When H interstitial (H_i) near the interface, nitrided SiO2 on 4H-SiC polar faces (3.5 Å into the amorphous SiO2 from interface 1, the Si face, (0001), of 4H-SiC against nitrided SiO2, bonded to 1 C at charge +1, bonded to 1 Si at charge -1) is calculated with r2SCAN meta-GGA (remark: one site in one model; shallow levels aren't counted; its depth differs with its charge), the stable charge with the Fermi level at the VBM of 4H-SiC is 1 e and the stable charge with the Fermi level at the CBM of 4H-SiC is -1 e.